Computed values

ReTeMoO$_9$ [Amm2]
functional: PBE
remark: doubtful
electronic density of states near the Fermi level (within about 0.4 eV): 0.064 states/eV per atom

TaZrSe$_4$ [P$\bar{3}$m1]
functional: PBE+D3(BJ)
ΔE$_f$: -0.98 eV per atom